Computed values

r2SCAN+rVV10 predicts that the reaction B2H6(g) → BH3* + BH3(g) (dissociative adsorption) at the two atoms of one dimer (bare Si and bare Si) on Si(001)-(2×1) with all other surface sites capped by Br (2.36 nm² cell) has a zero-point correction to E_ads before reaction of 0.03 eV and a zero-point vibrational contribution to the energy of reaction, from isolated reactants to isolated products of -0.18 eV.